DFT results

## La3NiAlS7 in P63, Li_Ni defect, 1/4 substitution
r2SCAN meta-GGA results
remark: not the ground state
lattice constant a: 10.16 Å
cell length c: 6.100 Å
average distance from the dopant site to its 6 nearest neighbors: 2.611 Å
relative change in mean atomic volume: -0.273 %